* [Hf(C₃H₂O₄)(H₂O)₆]²⁺ in aqueous solution, square antiprismatic, singlet, ligand bound by 2 carboxyl O; ligand, in any protonation state: malonate: ωB97M-V/SMD//B3LYP-D4 with 12 explicit outer waters total IAO charge on the outer water molecules 0.73 e